Compound & Symmetry & Theory & Remark & Total magnetic moment per atom [μ_B/atom] \\
\hline
CaAlC$_2$ & P1 & r2SCAN+rVV10 & - & 0.0 \\
AlNbMoO$_7$ & P2$_1$/m & r2SCAN+rVV10 & - & 0.0 \\
Zr$_2$TiO$_6$ & P$\bar{6}$2m & r2SCAN meta-GGA & - & 0.0 \\
Nb3N2 & P6322 & r2SCAN meta-GGA & - & 0.0 \\
Ru$_3$Si & Pnma & r2SCAN meta-GGA & - & 0.0 \\
BaNb$_5$O$_8$ & P4/m & r2SCAN meta-GGA & - & 0.0 \\
FeGa$_2$Al & P4$_2$/m & r2SCAN meta-GGA & - & 0.0 \\
Nb$_3$Rh$_2$As$_2$ & Pbam & r2SCAN+rVV10 & - & 0.0 \\
WMnCo2 & Cmcm & r2SCAN meta-GGA & - & 1.7 \\
Co$_3$NiAlSi$_3$ & P2$_1$ & r2SCAN meta-GGA & - & 0.0 \\
Fe$_2$GeO$_5$ & I4$_1$/amd & r2SCAN+U & - & 0.0 \\
Rh$_5$As$_2$ & P6$_3$/mmc & r2SCAN+rVV10 & - & 0.0 \\
NaVSO3F4 & P21/m & r2SCAN+U & the magnetic order is undecided & 0.2 \\
InMoO$_3$ & P$\bar{1}$ & r2SCAN meta-GGA & - & 0.0 \\
sodium acid fluoride & R$\bar{3}$m & r2SCAN meta-GGA & - & 0.0 \\
Co$_5$SiB$_2$ & I4/mcm & r2SCAN meta-GGA & the magnetic order is undecided & 0.7 \\
W$_2$MoN$_3$ & P$\bar{6}$2m & r2SCAN meta-GGA & - & 0.0 \\
TiHS & P$\bar{6}$m2 & r2SCAN meta-GGA & - & 0.0 \\
Cs$_3$Au$_3$Sn$_2$ & R$\bar{3}$m & r2SCAN meta-GGA & - & 0.0 \\
PtAu2O5 & Imma & r2SCAN meta-GGA & the magnetic order is undecided & 0.1 \\
AlGe$_5$ & C2/m & r2SCAN meta-GGA & - & 0.0 \\
YSe$_2$F & P2$_1$/m & r2SCAN+rVV10 & - & 0.0 \\
AuSnF$_3$ & P2$_1$/m & r2SCAN+rVV10 & - & 0.0 \\
In$_2$C & I$\bar{4}$m2 & r2SCAN meta-GGA & - & 0.0 \\